DFT results

- Ca5Rh2Au in I4/mcm, tetragonal: r2SCAN mean Bader basin volume V_Bader of Ca 16.4 Å³, mean Bader basin volume V_Bader of Rh 37.4 Å³, mean Bader basin volume V_Bader of Au 49.1 Å³
- Sr2Ag2Au4Al in I4/mmm: r2SCAN CIELAB lightness L* 84, a* 0.00, b* -6, CIELAB chroma C* 6